Calculated properties

| compound | space group | system | method | remark | result |
|---|---|---|---|---|---|
| a-Al2O3/a-InGaZnO4 stack | - | O atom (bonded to 1 H at 0.96 Å, 1 Ga at 2.07 Å, 1 In at 2.21 Å and 1 Zn at 2.29 Å; bonded to the added H; 0.9 Å into the amorphous InGaZnO4 from the interface) at an O vacancy with added H (charge +3; 0.4 Å into the amorphous InGaZnO4 from the interface) in a stack | HSE06 ΔSCF | atoms' shifts narrowly missed their lab check; one small model of the interface; includes a wider rearrangement of the stack; an unsure alignment; atoms move off their sites; the passivant doesn't stay bonded at the defect | ΔBE(O 1s) vs. the interior mean of defect-free amorphous InGaZnO4 2.27 eV |
| a-In–Ga–Zn–O with cation ratio In:Ga:Zn = 5:1:6 | - | O atom (neighbours Ga at 2.00 Å (which has 5 O), Zn at 2.01 Å (4 O), In at 2.06 Å (4 O), Zn at 2.06 Å (4 O); 1.72 Å from the defect) at an O vacancy (charge +2; the missing O was bonded to 2 In and 2 Zn; nearest metals Zn at 2.2 Å, In at 2.2 Å, Zn at 2.6 Å, In at 2.6 Å and Ga at 3.3 Å) | LAK ΔSCF on r2SCAN geometries | not checked against measurements; a learned potential made the glass; without the cell's charged background, about 0.2 eV higher per unit of positive charge | O 1s BE shift vs. mean O BE of the defect-free film 1.26 eV |
| monoclinic ZrO2 | - | Cl substitutional on O (ClO), charge +3, on the O site with 3 Zr at 2.05 to 2.16 Å, atom: O with 1 Cl at 1.80 Å and 3 Zr at 2.21 to 2.39 Å, 1.8 Å from the defect | r2SCAN ΔSCF | such values missed their lab check; metastable, as the same atoms form a lower defect | O 1s core-level shift relative to the same site in the perfect crystal 2.04 eV; O 1s BE shift referenced to the mean over O sites in the pristine host 1.82 eV; O 1s initial-state CLS vs. the equivalent site in defect-free bulk 2.58 eV; screening contribution to the O 1s binding-energy shift with respect to the corresponding site in the pristine crystal -0.54 eV |
| a-In–Ga–Zn–O with cation ratio In:Ga:Zn = 10:1:1 | - | O atom (neighbours In at 2.08 Å (which has 3 O), In at 2.12 Å (5 O), In at 2.26 Å (5 O), In at 2.52 Å (6 O); 2.87 Å from the defect) at an O vacancy (charge 0; the missing O was bonded to 4 In; nearest metals In at 1.4 Å, In at 2.1 Å, In at 2.2 Å, In at 2.5 Å and In at 3.8 Å) | r2SCAN ΔSCF | not checked against measurements; a learned potential made the glass; it may ionize in a larger cell | O 1s BE shift vs. mean O BE of the defect-free film -0.38 eV |
| hydroxylated anatase TiO2(001), with 4.7 terminal OH per nm² | - | O atom (in C4H11O3Ti; bonded to C and Ti, and to Ti of the surface) of the adsorbed product of the step O-Ti(OEt)3* + H2O → O-Ti(OH)(OEt)2* + EtOH (earlier: Ti(OEt)4 monomer binds at O-H and loses OEt as EtOH), coverage 0.78 per nm² | HSE06 ΔSCF on r2SCAN+rVV10 geometries | not checked against measurements; the real surface's full reconstruction is left out; the product may have lower forms | core-level O 1s binding-energy shift (relative to O bonded to C and Ti in gaseous Ti(OEt)4) 0.51 eV |
| a-In–Ga–Zn–O with cation ratio In:Ga:Zn = 1:3:6 | - | O atom (neighbours Ga at 1.86 Å (which has 5 O), Zn at 1.87 Å (4 O), Zn at 1.91 Å (4 O); 2.98 Å from the defect) at an O vacancy (charge +2; the missing O was bonded to 1 Ga and 3 Zn; nearest metals Zn at 1.7 Å, Ga at 2.3 Å, Ga at 2.6 Å, Zn at 2.8 Å and Zn at 2.8 Å) | r2SCAN ΔSCF | not checked against measurements; a learned potential made the glass; includes a lasting rearrangement of the glass; without the cell's charged background, about 0.2 eV higher per unit of positive charge | O 1s BE shift vs. mean O BE of the defect-free film -0.44 eV |
| a-In–Ga–Zn–O with cation ratio In:Ga:Zn = 5:1:3 | - | O atom (neighbours Ga at 1.82 Å (which has 4 O), In at 2.11 Å (6 O), In at 2.30 Å (5 O); 3.31 Å from the defect) at an O vacancy holding one H (charge +1; as H on metal; the missing O was bonded to 4 In; nearest metals In at 2.0 Å, In at 2.0 Å, In at 2.3 Å, In at 3.6 Å and In at 3.6 Å) | r2SCAN ΔSCF | not checked against measurements; a learned potential made the glass; without the cell's charged background, about 0.2 eV higher per unit of positive charge | O 1s BE shift vs. mean O BE of the defect-free film -0.44 eV |
| cubic Sc2O3 | Ia-3 | interstitial H next to interstitial H, charge 0, atom: O with 4 Sc at 2.07 to 2.17 Å, 2.2 Å from the defect | r2SCAN ΔSCF | such values missed their lab check | O 1s core-level shift (CLS) referenced to the ideal bulk crystal -0.10 eV; initial-state O 1s binding-energy shift with respect to the pristine crystal -0.08 eV; final-state relaxation contribution to the O 1s BE shift from the perfect-lattice value -0.02 eV |
| amorphous ternary oxide containing indium and gallium in a mole ratio of 1 to 1 | - | O atom (of a hydroxyl; neighbours Ga at 1.92 Å (which has 4 O), In at 2.17 Å (5 O); H at 0.974 Å; 0.97 Å from the defect) at interstitial H (charge -1; as a hydroxyl; nearest metals Ga at 2.4 Å, In at 2.7 Å, In at 2.8 Å, Ga at 3.0 Å and Ga at 3.1 Å) | LAK ΔSCF on r2SCAN geometries | a learned potential made the glass; it may ionize in a larger cell; metals trap two of the electrons, and in HSE06 such forms are almost never as stable as charge +1; without the cell's charged background, about 0.2 eV higher per unit of positive charge | O 1s BE shift vs. mean O BE of the defect-free film 1.77 eV |
| a-Al2O3/a-InGa3Zn2O8 stack | - | O atom (bonded to 1 Al at 1.77 Å, 1 Zn at 1.94 Å and 1 In at 2.14 Å; 2.5 Å from the defect's centre; 1.8 Å into the amorphous InGa3Zn2O8 from the interface) at N on O's site with added H (charge 0; 1.0 Å into the amorphous InGa3Zn2O8 from the interface) in a stack | r2SCAN ΔSCF on HSE06 geometries | atoms' shifts narrowly missed their lab check; one small model of the interface | EB(O 1s, with defect) − EB(O 1s, same atom without defect) 0.01 eV |
| HfO2 on (001)-oriented Si | - | O atom (bonded to 1 Si at 1.64 Å and 1 Hf at 2.02 Å with an angle of 140°; 4.0 Å from the defect's centre; 0.8 Å into the amorphous HfO2 from the interface) at a Si dangling bond (backed by three Si) with N in place of the Si (charge 0; 1.2 Å into the Si from the interface) in a stack | r2SCAN ΔSCF on HSE06 geometries | atoms' shifts narrowly missed their lab check; one small model of the interface | EB(O 1s, with defect) − EB(O 1s, same atom without defect) -0.46 eV |
| 4H-SiC(0001) with an overlayer of Al2O3 | - | O atom (bonded to 3 Al at 1.76 to 1.94 Å; 5.4 Å from the defect's centre; 2.9 Å into the amorphous Al2O3 from the interface at the Si face (0001) of 4H-SiC) at interstitial H (charge +1; 4.0 Å into the amorphous Al2O3 from the interface at the Si face (0001) of 4H-SiC) in a stack | r2SCAN ΔSCF on HSE06 geometries | atoms' shifts narrowly missed their lab check; one small model of the interface | ΔBE(O 1s) vs. the interior mean of defect-free amorphous Al2O3 -0.38 eV |
| a-HfO2/a-InGaZn4O7 stack | - | O atom (bonded to 1 H at 1.02 Å, 1 Ga at 1.84 Å and 1 Hf at 2.15 Å; bonded to the added H; at the interface) at an O vacancy with added 2 H (charge +4; 1.8 Å into the amorphous HfO2 from the interface) in a stack | PBEsol ΔSCF on HSE06 geometries | atoms' shifts narrowly missed their lab check; one small model of the interface; includes a wider rearrangement of the stack; the passivant doesn't stay bonded at the defect | core-level O 1s binding-energy shift (relative to the mean line inside the atom's own layer without the defect) 2.19 eV; initial-state part of the O 1s shift (relative to the mean line inside the atom's own layer without the defect) 1.66 eV; final-state (screening) part of the O 1s shift (relative to the mean line inside the atom's own layer without the defect) 0.53 eV |
| SiO2/strained-Si0.5Ge0.5(001) (in-plane lattice constant of Si) | - | O atom (bonded to 2 Si at 1.62 Å with an angle of 128°; 2.5 Å from the defect's centre; 3.6 Å into the amorphous SiO2 from the interface) at interstitial H (charge 0; spin moment 1 μB; 1.8 Å into the amorphous SiO2 from the interface) in a stack | r2SCAN ΔSCF on HSE06 geometries | atoms' shifts narrowly missed their lab check; one small model of the interface; the alloy is an ordered stand-in; the mean of any spin-split line | ΔBE(O 1s) vs. the interior mean of defect-free amorphous SiO2 -0.40 eV |
| zincblende InP | F-43m, #216 | Be substitutional on In adjacent to an O substitutional on P (BeIn–OP), charge +2, atom: O with 1 Be at 1.50 Å and 1 P at 1.61 Å, part of the defect | HSE06 ΔSCF on r2SCAN geometries | such values missed their lab check; one k-point can split like atoms by about 0.3 eV | O 1s binding energy minus that of oxygen substituting for phosphorus in charge state +1 0.70 eV |
| amorphous InGaZnO4 with 6.9 OH per nm² | - | O atom (in C6H14O2Ti; bonded to C and Ti; one of 2 alike) of the adsorbed product of the step O-H* + O-Ti(OiPr)3* → (O)2Ti(OiPr)2* + iPrOH (earlier: Ti(OiPr)4 binds at O-H and loses OiPr as iPrOH), coverage 0.86 per nm² | PBEsol ΔSCF on r2SCAN+rVV10 geometries | not checked against measurements; one small patch, and a learned potential made the glass; the surface is metastable, as it has a lower form; the product may have lower forms | O 1s CLS relative to the O bonded to C and Ti in gas-phase titanium(IV) isopropoxide, Ti(OiPr)4 -0.59 eV |
| hydroxylated (-111) facet of m-HfO2 bearing 2.3 terminal and 2.3 bridging OH groups plus 2.3 adsorbed H2O per nm² | - | O atom (bonded to C; accepting 2 H bonds from O) of intact adsorbed hexafluoroacetylacetone (enol), at a coverage of 0.76/nm² | PBEsol ΔSCF on r2SCAN+rVV10 geometries | not checked against measurements; at best metastable, as a reacted form is lower; a bond of the surface opens | O 1s binding energy shift with respect to O bonded to C in Hhfac vapor -2.53 eV |
| a-In–Ga–Zn–O with cation ratio In:Ga:Zn = 2:3:1 | - | O atom (neighbours Ga at 1.82 Å (which has 4 O), Ga at 1.86 Å (4 O), Ga at 2.03 Å (4 O); 2.49 Å from the defect) at an O vacancy holding two H (charge 0; as two H on metals; the missing O was bonded to 1 In, 2 Ga and 1 Zn; nearest metals Ga at 2.0 Å, Ga at 2.2 Å, In at 2.3 Å, Zn at 2.8 Å and Ga at 3.4 Å) | r2SCAN ΔSCF | not checked against measurements; a learned potential made the glass | O 1s BE shift vs. mean O BE of the defect-free film 0.30 eV |
| α-cristobalite SiO2(101) surface with 4.9 single silanol groups per nm² | - | O atom (in C5H5FeO3; bonded to 2 O) of the adsorbed product of the step O-Fe(C5H5)* + O3 → O-Fe(C5H5O3)* (earlier: FeCp2 binds at O-H and loses Cp as CpH), at a coverage of 0.61/nm² | PBEsol ΔSCF on r2SCAN+rVV10 geometries | not checked against measurements; the product may have lower forms; less sure, as electrons probably drifted into a level that the hole pulls down | ΔEB(O 1s) vs. gaseous O3 (O bonded to 2 O) -6.86 eV |
| clean (001)-oriented C54 TiSi2 surface | - | O atom (bonded to 2 Si and Ti of the surface) of reacted Mo(CO)6 (split into C6MoO5 (on Si and Ti) and O (on Si and Ti)), at a coverage of 0.64/nm² | PBEsol ΔSCF on r2SCAN+rVV10 geometries | not checked against measurements; the thin slab distorts; the surface is metastable, as it has a lower form; other products may be lower | O 1s XPS chemical shift (work function of the adsorbate-free surface added) from O bound to C in gas-phase molybdenum hexacarbonyl -4.40 eV |
| bixbyite In2O3 | Ia-3, #206 | Mg substitutional on In adjacent to a Mo substitutional on In (MgIn–MoIn), charge +2, on the In site with 6 O at 2.18 Å and the In site with 6 O at 2.13 to 2.23 Å, atom: O with 1 Mo at 1.82 Å and 2 In at 2.33 to 2.43 Å, 1.8 Å from the defect | r2SCAN ΔSCF | such values missed their lab check | O 1s core-level shift (CLS) referenced to the ideal bulk crystal 1.55 eV; initial-state O 1s binding-energy shift with respect to the pristine crystal 1.89 eV; final-state relaxation contribution to the O 1s BE shift from the perfect-lattice value -0.34 eV |
| amorphous ternary oxide containing indium and zinc in a mole ratio of 2 to 1 | - | O atom (neighbours Zn at 1.99 Å (which has 4 O), In at 2.09 Å (6 O), In at 2.11 Å (4 O), In at 2.22 Å (6 O); 3.51 Å from the defect) at an O vacancy (charge 0; the missing O was bonded to 3 In; nearest metals In at 1.7 Å, In at 2.1 Å, In at 3.4 Å, In at 3.6 Å and In at 3.8 Å) | LAK ΔSCF on r2SCAN geometries | not checked against measurements; a learned potential made the glass; it may ionize in a larger cell | O 1s BE shift vs. mean O BE of the defect-free film -0.23 eV |
| amorphous ternary oxide containing gallium and zinc in a mole ratio of 5 to 1 | - | O atom (of a hydroxyl; neighbours Ga at 1.92 Å (which has 5 O), Ga at 1.95 Å (4 O); H at 0.989 Å; 0.99 Å from the defect) at interstitial H (charge +1; as a hydroxyl; nearest metals Ga at 2.4 Å, Ga at 2.4 Å, Ga at 2.4 Å, Ga at 2.5 Å and Ga at 2.9 Å) | r2SCAN ΔSCF | a learned potential made the glass; without the cell's charged background, about 0.2 eV higher per unit of positive charge | O 1s BE shift vs. mean O BE of the defect-free film 1.63 eV |
| amorphous Al2O3 on monolayer MoS2 | - | O atom (bonded to 3 Al at 1.81 to 1.92 Å; 2.6 Å from the defect's centre; 3.2 Å into the amorphous Al2O3 from the interface) at an O dangling bond (backed by two Al) with F in place of the O (charge 0; 2.0 Å into the amorphous Al2O3 from the interface) in a stack | HSE06 ΔSCF on HSE06+D3(BJ) geometries | atoms' shifts narrowly missed their lab check; one small model of the interface | ΔBE(O 1s) vs. the interior mean of defect-free amorphous Al2O3 -0.88 eV |
| HfO2/SiO2 bilayer on (001) silicon | - | added O atom (bonded to 2 Si at 1.61 Å with an angle of 166°; 6.5 Å into the Si from the Si/SiO2 interface at the channel's upper face) at interstitial O (charge 0; 6.5 Å into the Si from the Si/SiO2 interface at the channel's upper face) in a stack | HSE06 ΔSCF | atoms' shifts narrowly missed their lab check; one small model of the interface; includes this model's interface dipole | ΔEB(O 1s) relative to the average inside the defect-free amorphous SiO2 on the upper channel surface -1.59 eV |
| amorphous ternary oxide containing indium and gallium in a mole ratio of 2 to 1 | - | O atom (neighbours Ga at 1.84 Å (which has 4 O), Ga at 1.89 Å (4 O), In at 2.18 Å (5 O); 3.05 Å from the defect) at an O vacancy holding one H (charge -1; as H on metal; the missing O was bonded to 1 In and 2 Ga; nearest metals In at 1.5 Å, Ga at 2.1 Å, Ga at 2.1 Å, In at 3.2 Å and Ga at 3.4 Å) | HSE06 ΔSCF on r2SCAN geometries | not checked against measurements; a learned potential made the glass; the structure isn't a minimum in HSE06; it may ionize in a larger cell; metals trap two of the electrons, and in HSE06 such forms are almost never as stable as charge +1; without the cell's charged background, about 0.2 eV higher per unit of positive charge | O 1s BE shift vs. mean O BE of the defect-free film 0.53 eV |
| amorphous ternary oxide containing indium and zinc in a mole ratio of 1 to 1 | - | O atom (neighbours Zn at 1.92 Å (which has 4 O), In at 2.10 Å (5 O), In at 2.25 Å (7 O)), defect-free quenched configuration #7 | LAK ΔSCF on r2SCAN geometries | not checked against measurements; a learned potential made the glass | O 1s BE shift vs. mean O BE of the defect-free film -0.28 eV |
| bare Si0.5Ge0.5(100) in the p(2×2) buckled-dimer reconstruction | - | O atom (in O3Ru; bonded to Ru, and to Si and Ge of the surface; one of 2 alike) of reacted RuO4 (split into ORu (on Ge and Si), 2 × O (on Ge and Si) and O (on Si)), at a coverage of 0.82/nm² | r2SCAN ΔSCF on r2SCAN+rVV10 geometries | not checked against measurements; one random arrangement of the alloy; other products may be lower | O 1s binding energy shift relative to O bonded to Ru in gas-phase RuO4 -3.93 eV; initial-state term of ΔEB(O 1s) relative to O attached to Ru in RuO4 gas -1.99 eV; core-hole screening part of the O 1s CLS relative to O bonded to Ru in an isolated RuO4 molecule -1.94 eV |
| amorphous Ta2O5 bearing 4.7 OH groups per square nanometer | - | O atom (in C6H19N3OTa; bonded to H and Ta; accepting an H bond from O, donating an H bond to O) of the adsorbed product of the step O-Ta(NMe2)4* + H2O → O-Ta(NMe2)3(OH)* + HNMe2 (earlier: Ta(NMe2)5 binds at O-H and loses NMe2 as HNMe2), at a coverage of 0.79/nm² | HSE06 ΔSCF on r2SCAN+rVV10 geometries | not checked against measurements; one small patch, and a learned potential made the glass; the surface is metastable, as it has a lower form; the product may have lower forms | O 1s binding energy shift relative to O bonded to 2 H in gas-phase H2O -3.91 eV |
| a-HfO2/a-In3GaZn2O8 stack | - | O atom (bonded to 1 H at 0.98 Å, 1 Zn at 1.99 Å and 1 Hf at 2.12 Å; bonded to the added H; 0.1 Å into the amorphous HfO2 from the interface) at an O vacancy with added 2 H (charge +4; at the interface) in a stack | PBEsol ΔSCF on HSE06 geometries | atoms' shifts narrowly missed their lab check; one small model of the interface; includes a wider rearrangement of the stack; the passivant doesn't stay bonded at the defect | ΔBE(O 1s) vs. the interior mean of defect-free amorphous HfO2 1.99 eV; O 1s core-level shift in the initial-state approximation, relative to the average for atoms inside the amorphous HfO2 in the absence of the defect 1.61 eV; core-hole relaxation contribution to the O 1s chemical shift vs. the defect-free a-HfO2 interior average 0.38 eV |
| hexagonal La2O3 with a bare (0001) surface | - | surface O atom (bonded to H and 3 La; donating an H bond to Br; 0.4 Å above the adsorbate-free surface's top heavy atom) beside reacted HBr (split into Br (on La) and H (on O)), at a coverage of 0.83/nm² | PBEsol ΔSCF on r2SCAN+rVV10 geometries | its lab check passed, but had no case like this; the substrate's O line converged slowly; other products may be lower; a little less sure, as it converged slowly | ΔBE(O 1s) vs. the substrate peak 2.26 eV |
| HfZrO4 | Pc, #7 | Al substitutional on Zr adjacent to a Ta substitutional on Hf (AlZr–TaHf), polar orthorhombic phase, Hf and Zr in alternate (001) planes, charge 0, atom: O with 1 Ta at 1.94 Å, 1 Zr at 2.06 Å and 1 Hf at 2.17 Å, 1.9 Å from the defect | PBEsol ΔSCF on r2SCAN geometries | such values missed their lab check | O 1s core-level shift relative to the same site in the perfect crystal -0.14 eV; O 1s BE shift referenced to the mean over O sites in the pristine host 0.08 eV |